Simulation summary

We ran AM05 on Mn4VPtC2 (space group Immm) (remark: doubtful: it includes the strain energy of another functional's geometry) and found that its formation energy referenced to the Immm phases of V5PtC2 and Mn5PtC2 is -221.3 meV per atom.